Computed values

compound & symmetry & case & method & surface energy [J m⁻²] \\
\hline
Ga$_{3}$NPAs & Imm2 & (100) surface plane, 7.4 Å film & PBEsol & 0.7 \\